An ultrathin sheet of 1T-NbS2 (3 layers thick) was studied in r2SCAN, where its work function Φ equals 5.48 eV.

Nb4C3(11-20) surface (R-3m) (film 6.2 angstroms in thickness) was studied in r2SCAN, where its work function Φ equals 3.55 eV.

CuRu3(111) surface (Pm-3m) (film 8.6 angstroms in thickness) was studied in PBE (remark: doubtful), where its work function Φ equals 5.03 eV.

Within rev-vdW-DF2, Hf2TaC3(010) surface (Immm) (film 9.1 angstroms in thickness) is found to have a work function Φ of 3.85 eV.